formula; system; functional; remark; result
Cu2O(100) with 5.6 bridging OH per 100 Å² (model for the native oxide on copper); reaction O-H* + AlMe3 → O-AlMe2* + CH4 (AlMe3 = trimethylaluminium), 1.43 nm² periodic slab, gas held at 10 Pa; transition-state theory on HSE06-D3(BJ)//r²SCAN+rVV10; r2SCAN+rVV10 missed its lab check on sticking probabilities; "activation energy of the reaction from the adsorbed state, from the local Arrhenius slope at 250 °C 0.44 eV; log10 k_fwd (k_fwd in s⁻¹, adsorbed reactant) at 250 °C 8.5; log10(k_−1/s⁻¹) for the reverse step at 250 °C -1.6; log10 of the reactive sticking coefficient at 250 °C 0.0"
Ru(0001), with a quarter layer of O in hcp hollows (2×2); reaction aniline → C6H6N* + H* (by C-H scission, on the surface's metal atoms), 1.01 nm² cell, gas at 10 Pa; transition-state theory on rev-vdW-DF2//r²SCAN+rVV10; this method missed its lab check on sticking probabilities; "activation energy of the reaction from the adsorbed state, from the local Arrhenius slope at 250 °C 0.93 eV; log10 k_fwd (k_fwd in s⁻¹, adsorbed reactant) at 250 °C 3.7; log10(k_−1/s⁻¹) for the reverse step at 250 °C 7.6; log10 of the reactive sticking coefficient at 250 °C -0.6"
amorphous SiO2 with 4.1 OH/nm²; "reaction C2H2N3* + H2 → triazole + H* at a full inhibitor layer of 1,2,4-triazole (bound by triazole + OH* → C2H2N3* + H2O; 3.4 per nm²), 1.45 nm² periodic slab, gas held at 10 Pa"; transition-state theory on rev-vdW-DF2//r²SCAN+rVV10; "r2SCAN+rVV10 missed its lab check on layers' densities and losses; one patch of a glass that a learned potential made; the slab has a lower form"; "activation energy of the reaction from the adsorbed state, from the local Arrhenius slope at 250 °C 1.32 eV; log10 k_fwd (k_fwd in s⁻¹, adsorbed reactant) at 250 °C -2.1; log10(k_−1/s⁻¹) for the reverse step at 250 °C 1.0; activation energy from the local Arrhenius slope for gaseous product desorption at 250 °C 0.52 eV; lg(k_des/s⁻¹) for gaseous product desorption, T = 250 °C 11.3; log10 of the reactive sticking coefficient at 250 °C -15.0"
amorphous HfO2 with 6.7 OH per nm²; "reaction O-H* + MoO2Cl2 → O-MoO2Cl* + HCl at a full inhibitor layer of acetylacetone (enol) (bound by Hacac + OH* → C5H7O2* + H2O; 3.3 per nm²), 1.19 nm² cell, gas at 10 Pa"; transition-state theory on HSE06-D3(BJ)//r²SCAN+rVV10; "not checked against measurements; from a constrained structure, not a true saddle; one patch of a glass that a learned potential made; with estimated vibrations"; "activation energy of the reaction from the adsorbed state, from the local Arrhenius slope at 400 °C 0.86 eV; log10 k_fwd (k_fwd in s⁻¹, adsorbed reactant) at 400 °C 5.3; log10(k_−1/s⁻¹) for the reverse step at 400 °C 9.8; log10 of the reactive sticking coefficient at 400 °C -6.3"
NH2/NH-terminated amorphous Si3N4 (4.3 NH2/nm², 4.3 NH/nm²); "reaction N-H* + HfCpCl3 → N-Hf(C5H5)Cl2* + HCl (HfCpCl3 = trichloro(cyclopentadienyl)hafnium) at a full inhibitor layer of acetic acid (bound by AcOH + NH2* → C2H3O2* + NH3; 4.3 per nm²), less one molecule per cell,, 1.16 nm² periodic slab, gas held at 10 Pa"; transition-state theory on HSE06-D3(BJ)//r²SCAN+rVV10; "not checked against measurements; its edge-sharing tetrahedra may be unusually reactive; one patch of a glass that a learned potential made; the slab has a lower form; with estimated vibrations"; "activation energy of the reaction from the adsorbed state, from the local Arrhenius slope at 250 °C 1.69 eV; log10 k_fwd (k_fwd in s⁻¹, adsorbed reactant) at 250 °C -3.2; log10 of the reactive sticking coefficient at 250 °C -9.8"
amorphous Al2O3 with 7.2 OH/nm²; "reaction Mo(CO)6 → Mo(CO)5* + CO at a full inhibitor layer of trichloro(propyl)silane (bound by Si(nPr)Cl3 + H* → SiC3H7Cl2* + HCl; 2.7 per nm²), 1.11 nm² periodic slab, gas held at 10 Pa"; transition-state theory on HSE06-D3(BJ)//r²SCAN+rVV10; "not checked against measurements; a higher saddle may lie on the way; one patch of a glass that a learned potential made; the slab has a lower form; with estimated vibrations"; "activation energy of the reaction from the adsorbed state, from the local Arrhenius slope at 250 °C 3.73 eV; log10 k_fwd (k_fwd in s⁻¹, adsorbed reactant) at 250 °C -23.6; log10(k_−1/s⁻¹) for the reverse step at 250 °C 8.5; log10 of the reactive sticking coefficient at 250 °C -33.6"
native oxide of tungsten, modeled as amorphous WO3 with 4.1 OH per nm²; "reaction O-H* + Ru(tmm)(CO)3 → O-Ru(CO)3(tmm·H)* (Ru(tmm)(CO)3 = tricarbonyl(trimethylenemethane)ruthenium) at a full inhibitor layer of acetic acid (bound by AcOH + OH* → C2H3O2* + H2O; 3.4 per nm²), less one molecule per cell,, 1.46 nm² periodic slab, gas held at 10 Pa"; transition-state theory on optB88-vdW//r²SCAN+rVV10; "not checked against measurements; from a constrained structure, not a true saddle; one patch of a glass that a learned potential made; with estimated vibrations"; "activation energy of the reaction from the adsorbed state, from the local Arrhenius slope at 250 °C 0.93 eV; log10 k_fwd (k_fwd in s⁻¹, adsorbed reactant) at 250 °C 4.0; log10(k_−1/s⁻¹) for the reverse step at 250 °C 5.1; base-10 logarithm of the per-site forward rate in s⁻¹ at 250 °C, assuming no reverse reaction -1.3"
hydroxylated monoclinic ZrO2(-111), with 4.5 bridging OH per nm², carrying the product of MoCl5 → MoCl4* + Cl*; reaction MoCl4* + H2 → MoHCl3* + HCl, 1.33 nm² cell, gas at 10 Pa; transition-state theory on optB88-vdW//r²SCAN+rVV10; "not checked against measurements; an unconfirmed saddle; the precursor's own reaction is doubtful; the reference surface relaxed to a lower form; with estimated vibrations"; "activation energy of the reaction from the adsorbed state, from the local Arrhenius slope at 250 °C 1.40 eV; log10 k_fwd (k_fwd in s⁻¹, adsorbed reactant) at 250 °C -1.1; log10 of the reactive sticking coefficient at 250 °C -15.4"